First-principles data

monoclinic Ru4PtNi (No. 6)
functional: MACE-MPA-0 (machine-learned potential)
mean atomic volume: 13.7 Å³ per atom

trigonal MgGeF6 (No. 163)
functional: SCAN
remark: doubtful: it includes the strain energy of another functional's geometry
E_f: -3.13 eV atom⁻¹

tetragonal YCo2Ge2 (No. 139)
functional: PBEsol
DOS within ~0.2 eV of EF: 0.623 states/eV per atom

Sc5GaTe4 (I4/m), at 1 GPa
functional: r2SCAN-L
calculated VBM–CBM gap: 0.00 eV

tetragonal Nb2CoIrPd8 (No. 115)
functional: PBEsol+DMFT
largest screened d-shell local moment in the paramagnetic phase: 1.909 μ_B
largest instantaneous d-electron local moment: 1.981 μ_B

RuAl2B2 (P4/mbm)
functional: HSE06
mean atomic volume: 10.2 Å³ per atom

hexagonal Pd2Si (No. 194), under an applied pressure of 15 GPa
functional: r²SCAN
lattice parameter a: 4.113 Å
c-axis length: 5.404 Å
crystallographic density Dx: 10.11 g/cm³
⟨dNN⟩: 2.484 Å
shortest Pd–neighbor distance in the first coordination shell: 2.375 Å
distance from Pd to its farthest first-shell neighbor: 2.732 Å
experimental value: Pd2Si (hexagonal, large cell, P-62m) at ambient pressure: density = 9.46 g/cm³

hexagonal SiO2 (No. 182), uniaxial strain ∥ [11-20]: -2.4%
functional: TASK
median optical transition energy: 17.21 eV

tetragonal CaAu4Hg2 (No. 139)
functional: PBEsol
mean atomic volume: 20.3 Å³ per atom

tetragonal HgGa2Se4 (No. 82), with the lattice vectors of HgGa2S4
functional: PBE0@PBE
calculated lowest direct band-gap energy E_dir: 2.641 eV
experimental value: unstrained HgGa2Se4 (thiogallate, I-4): smallest direct gap = 1.95 eV (300 K, optical)

tetragonal Rh2CoGe (No. 139)
functional: PBEsol+SOC
DOS within ~0.2 eV of EF: 1.012 states/eV per atom
largest local spin magnetic moment μ_spin: 1.600 μ_B
maximum absolute site-resolved orbital moment m_orb: 0.112 μ_B

triclinic C2H8BrNOGe (No. 2), under an applied pressure of 4.5 GPa
functional: rVV10
calculated lowest direct band-gap energy E_dir: 3.468 eV